First-principles data

Hf3Sc2N4 [P-3m1] by PET-OMat-S (machine-learned potential) → lowest zone-center optical phonon frequency (negative if imaginary) 68.03 cm⁻¹
ZnCdMgSe2S [P1] by PBEsol → atomic volume 24.3 Å^3/atom